* Sr5Sn2P6(010) slab in Pbam, terminated by Sr over P, from the bulk band edges: HSE06 ionization energy 2.48 eV